Compound	Space group	Functional	Result
rhombohedral BiPb2Se6Ti	R-3	PET-OMat-S (machine-learned potential)	volume 29 Å³ per atom
orthorhombic Cu3FeS2Se2	Cmm2	PBEsol	formation energy -0.3 eV per atom
monoclinic In3La2S6Y	C2/m	HSE06	computed band gap 1.9 eV
tetragonal FeTe4V4	I4/m	PET-OMat-S (machine-learned potential)	lowest optical phonon at the zone centre (negative if imaginary) 64.98 cm⁻¹